First-principles data

Compound	Method	d_min(Ta–N), adsorbate Ta to surface N [Å]	Nearest-neighbour distance from adsorbate Ta to surface Ta [Å]	d_min(N–Ta), adsorbate N to surface Ta [Å]	Longest carbon-carbon bond length in the adsorbate [Å]	Longest Ta–N bond in the adsorbed species [Å]	Longest C–N bond in the adsorbed species [Å]
Ta((CH3)3CN)(N(CH3)2)2N adsorbed on N-terminated ε-TaN(10-11)	rev-vdW-DF2	2.20	3.09	2.03	1.54	2.04	1.49